compound & space group & functional & remark & net magnetization [μB per atom] \\
\hline
Ti$_{3}$Fe$_{7}$O$_{15}$ & Cc & r²SCAN+U & - & 0.00 \\
TlSc$_{3}$B & Pm$\bar{3}$m & LDA & - & 0.00 \\
Ni$_{24}$CaSr$_{23}$O$_{72}$ & Cm & r²SCAN+U & - & 0.00 \\
PtIn31S32 & P1 & r2SCAN & the magnetic order is undecided & 0.02 \\